When the reaction SnCl3* → SnCl2* + Cl* (decomposition of an adsorbed fragment; the group's Cl moves to a surface Si atom that is three or more bonds from its site, and its Sn atom bonds to a surface Si atom that is three or more bonds from its site) at the two atoms of one dimer (Si-SnCl3 and Si-Cl) on otherwise clean Si(001)-2×1 (2.36 nm² cell) is calculated with RPBE//r2SCAN+rVV10 (remark: r2SCAN+rVV10 missed its lab check on barriers; a higher saddle may lie on the way; the saddle covers only a later part of the step; the surface rearranged as it relaxed), the E$_{act}$, measured from the start of the reaction coordinate is 0.05 eV, the reverse activation energy is -0.02 eV and the overall activation energy, largest rise from any state to a later one is 0.06 eV.

When the reaction O-H* + SiMe2Cl2 → O-SiMe2Cl* + HCl (SiMe2Cl2 = dichlorodimethylsilane) on amorphous SiO$_2$ with 4.1×10¹⁴ OH/cm² (1.45 nm² cell) is calculated with optB88-vdW//r2SCAN+rVV10 (remark: r2SCAN+rVV10 missed its lab check on barriers; one patch of a glass that a learned potential made; the adsorbed and transition states count from slightly different forms of the surface; the reference surface relaxed to a lower form; the slab has a lower form), the activation barrier from the adsorbed state is 1.14 eV.

We ran ωB97M-V//r2SCAN+rVV10 on the reaction O-H* + SiH3Me → O-SiH2Me* + H2 (SiH3Me = methylsilane) on amorphous HfO$_2$ with 6.7×10¹⁴ OH/cm² (1.19 nm² cell) (remark: r2SCAN+rVV10 missed its lab check on barriers; one patch of a glass that a learned potential made; other bonds change too) and found that its activation barrier from the adsorbed state is 1.03 eV and its transition-state energy relative to the separated reactants is 0.36 eV.

We ran r2SCAN+rVV10 on the reaction N-H* + SiMe3(NEt2) → N-SiMe3* + HNEt2 (first ligand exchange) on β-Si$_3$N$_4$(0001) bearing 6.0 NH$_2$ groups and 6.0 NH groups per nm² (1.50 nm² cell) (remark: this method missed its lab check on barriers; a higher saddle may lie on the way) and found that its activation energy from the adsorbed state is 1.80 eV and its transition-state energy relative to the separated reactants is 1.17 eV.

We ran r2SCAN+rVV10 on the reaction PH3(g) → PH2* + H* (dissociative adsorption; PH2 goes to the Si atom and H to the Ge atom) at the two atoms of one dimer (bare Si and bare Ge) on clean (001) surface of silicon with 2×1 periodicity (2.36 nm² cell) (remark: this method missed its lab check on barriers) and found that its activation energy from the adsorbed state is 0.87 eV, its transition-state energy relative to the separated reactants is -0.49 eV and its reverse activation energy is 1.46 eV.

When the reaction SiH2Cl* → SiH2* + Cl* (decomposition of an adsorbed fragment; the group's Cl moves to a surface Si atom that is two bonds from its site, and its Si atom bonds to a surface Si atom that is two bonds from its site) at the two atoms of one dimer (Si-SiH2Cl and Si-Cl) on otherwise clean Si(001)-2×1, with one C atom just under the site (2.36 nm² cell) is calculated with rev-vdW-DF2//r2SCAN+rVV10 (remark: r2SCAN+rVV10 missed its lab check on barriers; a state with two lone dangling bonds may have a lower, spin-polarized form; other bonds change too), the activation energy E$_a$ is 0.84 eV and the reverse activation energy is 0.55 eV.

We ran optB88-vdW//r2SCAN+rVV10 on the reaction phenol → C6H5O* + H* (by C-H scission, with the H going to the surface's N) on bare TiN(100) (1.16 nm² cell) (remark: r2SCAN+rVV10 missed its lab check on barriers) and found that its activation barrier from the adsorbed state is 1.39 eV and its transition-state energy relative to the separated reactants is 0.32 eV.

When the reaction CBr4(g) → CBr3* + Br* (dissociative adsorption; CBr3 goes to the As atom and Br to the Ga atom) at the two atoms of one dimer (bare Ga and bare As) on adsorbate-free GaAs(001) with the c(4×4)α structure (the dimer is the middle one of its block, 1.28 nm² cell) is calculated with RPBE//r2SCAN+rVV10 (remark: r2SCAN+rVV10 missed its lab check on barriers), the activation energy from the adsorbed state is 0.04 eV, the transition-state energy relative to the separated reactants is 0.23 eV, the reverse activation energy is 1.04 eV and the overall activation energy, largest rise from any state to a later one is 0.23 eV.

When the etch step *ReF5 + *F → ReF6(g) (the Re is an adatom, and takes F from the terrace) on Re(0001) with 1.0×10¹⁴ cm⁻² F adsorbed on the terrace (1.05 nm² cell) is calculated with RPBE//r2SCAN+rVV10 (remark: not checked against measurements; a higher saddle may lie on the way), the energy barrier is 1.10 eV and the activation energy of the reverse reaction, measured from the adsorbed products is -0.02 eV.

We ran r2SCAN+rVV10 on the reaction Si2H6 → SiH3* + SiH3* (dissociative adsorption) on clean (111) surface of Rh (0.99 nm² cell) (remark: this method missed its lab check on barriers; no saddle was found; r2SCAN+rVV10's magnetism here may be an artefact) and found that its E$_{act}$, measured from the start of the reaction coordinate is 0.00 eV.

We ran RPBE//r2SCAN+rVV10 on the reaction Zr(NMe2)4 → Zr(NMe2)3* + NMe2* (Zr(NMe2)4 = tetrakis(dimethylamido)zirconium) on W(110) (clean surface) (1.13 nm² cell) (remark: r2SCAN+rVV10 missed its lab check on barriers; a higher saddle may lie on the way; crowded by its periodic images) and found that its activation barrier from the adsorbed state is 0.31 eV and its transition-state energy relative to the separated reactants is 0.00 eV.

We ran r2SCAN+rVV10 on the reaction [C2H3O2]* + MoCl5 → Cl* + [C2H3O2]MoCl4* at a full inhibitor layer of acetic acid (bound by AcOH → C2H3O2* + ½ H2; 7.2 per nm²), less one molecule per cell, on Pt(111) (clean surface) (1.67 nm² cell) (remark: not checked against measurements; the adsorbed precursor is ionized, so this holds only at about one per cell) and found that its activation barrier from the adsorbed state is 1.16 eV.